SevenNet-l3i5 (machine-learned potential) predicts that Mn [Fm-3m, cubic] has a structural energy difference relative to the P4132 form of 19.39 meV atom⁻¹.